DFT results

crystal	system	method	remark	result
bimolecular gas-phase addition step SiH2Cl2 + RuOF4 → Ru(SiH2ClO)ClF4	-	ωB97X-D3(BJ)	spin-contaminated; a species has a lower, rearranged form	Si-Cl distance (broken bond, in the product) 3.50 Å; Si-Cl Mayer bond order (broken bond, in the product) 0.00; Ru-Cl distance (new bond in the product) 2.42 Å; Ru-Cl Mayer bond order (new bond in the product) 0.63; Si-O distance (new bond in the product) 1.61 Å; Si-O Mayer bond order (new bond in the product) 1.22
transition structure for formation of NbH2Cl3 and SiH3Cl via gas-phase ligand exchange of NbHCl4 with SiH4	on the singlet potential energy surface	ωB97X-D3(BJ)	-	Si-Cl distance (forming bond) 2.30 Å; Si-Cl Mayer bond order (forming bond) 0.66
bimolecular gas-phase exchange SiCl3CH2CH3 + Zn(C2H5)2 → SiCl2(CH2CH3)2 + Zn(C2H5)Cl	-	ωB97X-D3(BJ)	-	Si-Cl distance (reacting bond in the first reactant) 2.04 Å; Si-Cl Mayer bond order (reacting bond in the first reactant) 1.21; Hirshfeld charge on the Si in the first reactant 0.36 e; Zn-C distance (reacting bond in the second reactant) 1.96 Å; Zn-C Mayer bond order (reacting bond in the second reactant) 0.97; Hirshfeld charge on the Zn in the second reactant 0.48 e
IrHCl2···SiCl(CH3)3 product complex formed by gas-phase ligand exchange between IrCl3 and SiH(CH3)3	triplet spin state	ωB97X-D3(BJ)	-	Si-Cl distance (bond that the reaction forms) 2.13 Å; Si-Cl Mayer bond order (bond that the reaction forms) 0.92
insertion channel of the gas-phase GeH2 + SiCl4 reaction leading to GeH2ClSiCl3	-	ωB97X-D3(BJ)	-	Si-Cl distance (reacting bond in the first reactant) 2.02 Å; Si-Cl Mayer bond order (reacting bond in the first reactant) 1.25; Hirshfeld charge on the Si in the first reactant 0.34 e
transition structure for formation of TaH2(CH3)3 and SiH3Cl via gas-phase ligand exchange of TaH(CH3)3Cl with SiH4	on the singlet potential energy surface	ωB97X-D3(BJ)	-	Si-Cl distance (forming bond) 2.22 Å; Si-Cl Mayer bond order (forming bond) 0.77
gas-phase ligand scrambling SiH2Cl2 + SiH4 → 2 SiH3Cl	-	ωB97X-D3(BJ)	-	Si-Cl distance (reacting bond in the first reactant) 2.04 Å; Si-Cl Mayer bond order (reacting bond in the first reactant) 1.18; Hirshfeld charge on the Si in the first reactant 0.35 e; Si-H distance (reacting bond in the second reactant) 1.48 Å; Si-H Mayer bond order (reacting bond in the second reactant) 0.96; Hirshfeld charge on the Si in the second reactant 0.29 e